First-principles data

Q: What does SevenNet-0 (machine-learned potential) give for Pb3SSe2 (Immm) (-1.2% biaxial strain in the (001) plane)?
A: The E_strained − E_unstrained is 1.966 meV/atom and the ⟨σ_∥⟩ (tension positive) is -0.918 GPa.

Task: estimate the GFN1-xTB (tight binding) result for Si3GeSn2 (Imm2) (-2% (001) biaxial strain).
Answer: E_strained − E_unstrained 6.088 meV/atom and ⟨σ_∥⟩ (tension positive) -1.578 GPa

Task: estimate the GFN1-xTB (tight binding) result for ordered Sn0.4Ge0.2Si0.4 (Imm2) (+1.2% [100] uniaxial strain).
Answer: E_strained − E_unstrained 0.822 meV/atom and uniaxial stress σ (positive in tension) 0.790 GPa

Task: estimate the SevenNet-l3i5 (machine-learned potential) result for Ce2NiSi3 (P-6m2) (+3% uniaxial strain along [11-20]).
Answer: E_strained − E_unstrained 5.170 meV/atom and uniaxial stress σ (positive in tension) 2.896 GPa

Task: estimate the PET-OMAD-S (machine-learned potential) result for ordered Sn0.25Ge0.25Si0.5O2 (P1) (-1.2% (001) biaxial strain).
Answer: E_strained − E_unstrained 0.435 meV/atom and ⟨σ_∥⟩ (tension positive) -0.389 GPa

Q: What does PET-OMat-S+D3(BJ) (machine-learned potential) give for alpha-lithium aluminium oxide (-1% [0001] uniaxial strain)?
A: The E_strained − E_unstrained is 0.714 meV/atom and the uniaxial stress σ (positive in tension) is -2.860 GPa.

Task: estimate the rigid-ion Morse (force field) result for ordered Ba0.5Sr0.5ZrO3 (Amm2) (ε = +1% along [001], all other strain components zero) (remark: doubtful).
Answer: E_strained − E_unstrained 1.388 meV/atom and uniaxial stress σ (positive in tension) 3.011 GPa

Q: What does DFT (PBE) give for PtNiCu6 (P4/mmm) (biaxially strained by +4.5% in the (001) plane, cell otherwise fixed) (remark: doubtful)?
A: The E_strained − E_unstrained is 44.46 meV/atom.

Task: estimate the MACE-MPA-0 (machine-learned potential) result for ordered WGe0.8Si1.2 (Cm) (-2% (001) biaxial strain).
Answer: E_strained − E_unstrained 19.18 meV/atom and ⟨σ_∥⟩ (tension positive) -11.16 GPa

Q: What does GFN1-xTB (tight binding) give for w-boron nitride (+1% (10-10) biaxial strain)?
A: The E_strained − E_unstrained is 3.643 meV/atom and the ⟨σ_∥⟩ (tension positive) is 9.744 GPa.

Q: What does GFN1-xTB (tight binding) give for Ga5PAs4 (R3m) (+1% biaxial strain in the (0001) plane)?
A: The E_strained − E_unstrained is 1.719 meV/atom and the ⟨σ_∥⟩ (tension positive) is 1.166 GPa.

Q: What does DFT (PBE) give for Nb2O5 (Pmmn) (-1.2% biaxial strain in the (001) plane) (remark: doubtful)?
A: The E_strained − E_unstrained is 5.345 meV/atom.

Q: What does PBE+D3(BJ) give for ordered MoS0.25Se1.25Te0.5 (P3m1) (+0.8% (0001) biaxial strain)?
A: The E_strained − E_unstrained is 1.501 meV/atom and the ⟨σ_∥⟩ (tension positive) is 1.634 GPa.

Task: estimate the DFT (PBE) result for cubic CuIr2S4 (biaxially strained by -4.5% in the (001) plane, cell otherwise fixed).
Answer: E_strained − E_unstrained 64.94 meV/atom and ⟨σ_∥⟩ (tension positive) -14.54 GPa

Task: estimate the SevenNet-0 (machine-learned potential) result for CsLaAl2Ge2 (Pmm2) (+2.4% (001) biaxial strain).
Answer: E_strained − E_unstrained 5.577 meV/atom and ⟨σ_∥⟩ (tension positive) 1.310 GPa

Q: What does PET-OMAD-S (machine-learned potential) give for InGa2P3 (P3m1) (biaxially strained by +1.5% in the (0001) plane, cell otherwise fixed)?
A: The E_strained − E_unstrained is 5.177 meV/atom and the ⟨σ_∥⟩ (tension positive) is 2.465 GPa.

Task: estimate the DFT-LDA result for V2W3C2N3 (Pm) (+1.5% biaxial strain in the (001) plane) (remark: doubtful).
Answer: E_strained − E_unstrained 11.77 meV/atom

Q: What does DFT (r2SCAN) give for Ge2Si (P3m1) (+1% [11-20] uniaxial strain)?
A: The E_strained − E_unstrained is 0.991 meV/atom and the uniaxial stress σ (positive in tension) is 1.598 GPa.

Q: What does DFT (PBEsol) give for ordered Sn0.4Ge0.6Se (C2/m) (-2% (001) biaxial strain)?
A: The E_strained − E_unstrained is 7.624 meV/atom and the ⟨σ_∥⟩ (tension positive) is -2.480 GPa.

Q: What does DFT-LDA give for a 2D sheet of germanium(II) selenide (GeSe) (ε_biax = -3% in plane)?
A: The E_strained − E_unstrained is 19.52 meV/atom and the mean in-plane stress (σ_xx + σ_yy)/2 (negative in compression) is -2.847 N/m.

Q: What does DFT (PBEsol) give for indium gallium zinc oxide (InGaZnO4) (R3m) (-3% [0001] uniaxial strain)?
A: The E_strained − E_unstrained is 6.044 meV/atom and the uniaxial stress σ (positive in tension) is -5.227 GPa.

Task: estimate the SevenNet-0 (machine-learned potential) result for TiCoSi (P-62m) (-0.5% (0001) biaxial strain).
Answer: E_strained − E_unstrained 0.384 meV/atom and ⟨σ_∥⟩ (tension positive) -0.966 GPa

Q: What does PET-MAD-S 1.6 (machine-learned potential) give for ZrRuSi (P-62m) (+2% (11-20) biaxial strain)?
A: The E_strained − E_unstrained is 12.70 meV/atom and the ⟨σ_∥⟩ (tension positive) is 6.183 GPa.

Task: estimate the SevenNet-l3i5+D3(BJ) (machine-learned potential) result for ordered Ba0.5Ca0.5TiO3 (P4/mmm) (-2.4% (110) biaxial strain).
Answer: E_strained − E_unstrained 16.06 meV/atom and ⟨σ_∥⟩ (tension positive) -9.146 GPa